Calculated properties

Crystal	System	Theory	Remark	ΔE_mix vs. isostructural 2D MgCdCl₄ and 2D MgCdI₄ [meV atom⁻¹]
MgCdI3Cl	sheet	LDA	doubtful: it includes the strain energy of another functional's geometry	12.05